Calculated properties

Q: What does HSE06+D3(BJ) give for a sheet of TaSn2S2Se4 [C2/m] (1 layer) (remark: doubtful: it includes the strain energy of another functional's geometry)?
A: The E_form is -0.45 eV atom⁻¹.